Computed values

Co2HfTe2 in P-3m1, no. 164 was studied in DFT (r2SCAN), where its magnetic moment per atom equals 0.0 μ_B/atom. K2PtTe2 in Immm, no. 71 was studied in r2SCAN+rVV10, where its magnetic moment per atom equals 0.0 μ_B/atom. Within BEEF-vdW, Mo3NH3 in R-3m, no. 166 is found to have a magnetic moment per atom of 0.0 μ_B/atom. BaLaGe2 in Pmmn, no. 59 was studied in DFT (r2SCAN), where its magnetic moment per atom equals 0.1 μ_B/atom. Ba4Ir3O10 in Cmce, no. 64 was studied in DFT (r2SCAN) (remark: the magnetic order is undecided), where its magnetic moment per atom equals 0.1 μ_B/atom. Al2S3 in P-3m1, no. 164 was studied in vdW-DF3-opt2, where its magnetic moment per atom equals 0.0 μ_B/atom. Within DFT (r2SCAN), AgSi2H2Br in P21/m is found to have a magnetic moment per atom of 0.0 μ_B/atom. La3ThW6O24 in P-1 was studied in hybrid DFT (HSE06) (remark: the magnetic order is undecided), where its magnetic moment per atom equals 0.0 μ_B/atom. Within r2SCAN+rVV10, Cs2S4O13 in C2/c is found to have a magnetic moment per atom of 0.0 μ_B/atom. Within r2SCAN+rVV10, NiPt2S6 in P-31m, no. 162 is found to have a magnetic moment per atom of 0.0 μ_B/atom. Within hybrid DFT (HSE06), SnGe7 in P-43m, no. 215 is found to have a magnetic moment per atom of 0.0 μ_B/atom. Within r2SCANh, GdCuHg2Cd12S16 in I-42m, no. 121 is found to have a magnetic moment per atom of 0.2 μ_B/atom. Within DFT (r2SCAN), Pt2NiAl in P4/mmm, no. 123 is found to have a magnetic moment per atom of 0.2 μ_B/atom. Mn5Rh4Au4Si in Cmmm, no. 65 was studied in DFT (r2SCAN) (remark: the magnetic order is undecided), where its magnetic moment per atom equals 0.0 μ_B/atom. Within hybrid DFT (HSE06), LiZnCl3 in R-3, no. 148 is found to have a magnetic moment per atom of 0.0 μ_B/atom. Ca3Pr22C8Br40 in P-1, no. 2 was studied in r2SCAN+rVV10 (remark: 4f moments left out), where its magnetic moment per atom equals 0.0 μ_B/atom. TlZnInF6 in Pnma, no. 62 was studied in DFT (r2SCAN), where its magnetic moment per atom equals 0.0 μ_B/atom. PbSbF7 in P-1, no. 2 was studied in DFT (r2SCAN), where its magnetic moment per atom equals 0.0 μ_B/atom. Within DFT (r2SCAN), inverse spinel Mg2SnO4 in Imma is found to have a magnetic moment per atom of 0.0 μ_B/atom. Within r2SCAN+U+rVV10, Cu9O8(O2) in P21/c, no. 14 is found to have a magnetic moment per atom of 0.0 μ_B/atom. CaCu2Te2 in R-3m was studied in optB86b-vdW, where its magnetic moment per atom equals 0.0 μ_B/atom. Within DFT (PBEsol), Cs2Au3Se4 in Fmmm, no. 69 is found to have a magnetic moment per atom of 0.0 μ_B/atom. La9C56 in C2/m was studied in r2SCAN+rVV10, where its magnetic moment per atom equals 0.0 μ_B/atom. AcNi2Sb2 in P4/nmm, no. 129 was studied in DFT (r2SCAN), where its magnetic moment per atom equals 0.0 μ_B/atom.